Calculated properties

crystal & case & method & remark & Si-to-closest-Si separation (typ.) [Å] & typical distance from Si to its nearest Mo neighbor [Å] & typical distance from Si to its nearest N neighbor [Å] & Mo-to-closest-Mo separation (typ.) [Å] & typical distance from Mo to its nearest N neighbor [Å] & N-to-closest-N separation (typ.) [Å] \\
\hline
Mo36Si24N40 (amorphous) & melt-quenched & PBEsol & a learned potential made the glass & 2.64 & 2.52 & 1.75 & 2.68 & 2.03 & 2.64 \\